Calculated properties

We ran DFT-PBEsol on In2LaKBr6 in R3, No. 146 and found that its volume is 39 Å³ per atom.